First-principles data

Compound & Space group & Case & Method & Remark & Result & measured \\
\hline
In$_{3}$Pt$_{12}$Rh & P4/mmm & V$_{Pt}^{0}$ center (site 3 of 5), 32-atom cell & PBEsol & - & electronic DOS in a window of about ±0.4 eV centered on the Fermi energy 0.919 states/eV per atom & - \\
CoCu$_{2}$Ni$_{3}$ & P4mm & (110) surface plane, 3.5 Å film & HSE06 & - & electronic DOS in a window of about ±0.2 eV centered on the Fermi energy 0.218 states/eV per atom & - \\
Ir$_{2}$Mg$_{3}$RhSn$_{3}$ & P$\bar{6}$2m & Mg$_{Sn}^{0}$ center, 27-atom cell, from the pure elements & HSE06 & doubtful: it includes the strain energy of another functional's geometry & defect formation enthalpy ΔH$_{f}$ 0.28 eV & - \\
S$_{4}$SnV & Imma & (110) surface plane, 9.8 Å film & HSE06 & doubtful & net magnetic moment μ 0.12 μB/atom & - \\
AsBaHMg & P3m1 & - & r2SCAN & doubtful & conduction-band effective mass 0.38 mₑ & - \\
Ge$_{2}$PdPtSi$_{2}$V$_{6}$ & Pm & - & PBEsol & - & E$_{f}$ -0.40 eV atom⁻¹ & - \\
AuPb$_{3}$ & I$\bar{4}$2m & (101) surface plane, 8.0 Å film & PBEsol & - & WF 3.79 eV & - \\
Cu$_{3}$SbSe$_{4}$ & I$\bar{4}$2m & As$_{Cu}$ center (site 1 of 2), 1 in 12 & r2SCAN & - & substitution energy E$_{sub}$ 1.91 eV & - \\
Pd2In & C2/m & (110) surface, 14.7 Å film & r²SCAN+rVV10 & - & electronic DOS in a window of about ±0.2 eV centered on the Fermi energy 0.328 states/eV per atom & - \\
HfMo$_{3}$N$_{6}$Nb$_{2}$ & P312 & Ta$_{Nb}$ center (site 2 of 2), 1 in 6 & HSE06 & - & electronic DOS in a window of about ±0.4 eV centered on the Fermi energy 0.302 states/eV per atom & - \\
CeCu2Si2 & I4/mmm & (100) surface, 4.0 Å film & HSE06 & doubtful: it includes the strain energy of another functional's geometry & surface formation energy 1.74 J/m² & - \\
Al$_{2}$Ga$_{5}$P$_{7}$ & R3m & V$_{P}^{0}$ center (site 3 of 7), 42-atom cell, from the pure elements & optB88-vdW & doubtful: it includes the strain energy of another functional's geometry & defect formation enthalpy ΔH$_{f}$ 3.03 eV & - \\
C$_{2}$TaZr & C2/m & (010) surface plane, 6.4 Å film & BLYP & doubtful: it includes the strain energy of another functional's geometry & surface formation energy 2.81 J/m² & - \\
AgCa$_{2}$N & Cmcm & (110) surface plane, 10.4 Å film & HSE06 & - & WF 2.49 eV & - \\
Ti6PtTe2 & P-62m & - & PET-MAD-S 1.6 (machine-learned potential) & - & elastic stiffness coefficient c$_{44}$ 60.64 GPa; Voigt-Reuss-Hill Poisson ratio ν$_{VRH}$ 0.319; longitudinal wave speed c$_{L}$ in a polycrystal 5.157 km/s; transverse elastic wave velocity in the polycrystal 2.659 km/s; θ$_{D}$ from elastic constants 337.5 K & - \\
KS$_{4}$SiY & P2$_{1}$ & Zr$_{Y}$ center, 1 in 4 & r2SCAN & - & a 6.368 angstrom; b 6.588 angstrom; unit-cell edge length c 8.577 angstrom; mean dopant-site bond length (CN = 7) 2.743 angstrom; ΔV/V (per-atom volumes) -1.276 % & - \\
CoCu$_{2}$Pt & I$\bar{4}$m2 & (100) surface plane, 7.4 Å film & PBEsol & - & surface formation energy 2.09 J/m² & - \\
Sr4SbTe3 & Pm-3m & neutral Sr vacancy (next to 6 Te), 32-atom cell, from the pure elements & PET-OMAD-S (machine-learned potential) & - & defect formation enthalpy ΔH$_{f}$ 5.72 eV & - \\
InO & I4/mmm & Pb$_{In}$ center, 10% Pb & HSE06 & doubtful: the moment doesn't fit the electron count, so bands are partly filled on this k-mesh & calculated width of the largest electronic gap close to E$_{F}$ 0.596 eV; calculated energy separation between the highest filled and lowest empty states 0.000 eV; total spin moment m$_{s}$ of the cell 0.750 μB; largest local spin magnetic moment μ$_{spin}$ 0.221 μB & - \\
Cu$_{4}$Sc$_{3}$Si$_{2}$ & P$\bar{6}$2m & - & MACE-MPA-0 (machine-learned potential) & - & K$_{0}$ 105 GPa & - \\
Ag$_{3}$Au$_{2}$In$_{2}$ & C2/m & - & PET-MAD-S 1.6 (machine-learned potential) & - & E$_{f}$ -0.08 eV atom⁻¹ & - \\
wolframite-type MoNiO$_{4}$ & - & Ta$_{Ni}$ center, 1 in 4 & r2SCAN & not the ground state; doubtful & a 4.628 angstrom; b 5.665 angstrom; unit-cell edge length c 4.939 angstrom; mean dopant-site bond length (CN = 6) 1.985 angstrom; ΔV/V (per-atom volumes) 2.882 % & - \\
Li2MgCdBi2 & P-4m2 & neutral Li interstitial, 24-atom cell & r2SCAN & - & largest host-atom relaxation distance 0.135 angstrom & - \\
Ca2SnS4 & Ama2 & - & HSE06 & - & calculated width of the largest electronic gap close to E$_{F}$ 3.604 eV; calculated energy separation between the highest filled and lowest empty states 3.604 eV & Ca2SnS4 (orthorhombic): band gap = 2.32 eV \\